Mg-Rh-Au-Zn compound MgRhAuZn (space group F-43m) | r2SCAN meta-GGA | Rh 4d PDOS at EF (states/eV/Rh atom) 1.01 | Au 5d PDOS at EF (states/eV/Au atom) 0.15 | Zn 3d PDOS at EF (states/eV/Zn atom) 0.008